InGaAsP (space group Pmm2), neutral Ga-on-As antisite (next to 4 Ga), 24-atom cell; optB86b-vdW (remark: doubtful); cell spin magnetic moment 0.343 μB; largest local spin magnetic moment μ_spin 0.056 μB
Li3Pb (space group Fm-3m), neutral V_Li (next to 8 Li), 32-atom cell, Pb-rich; LAK (remark: doubtful: it includes the strain energy of another functional's geometry); energy of formation 0.57 eV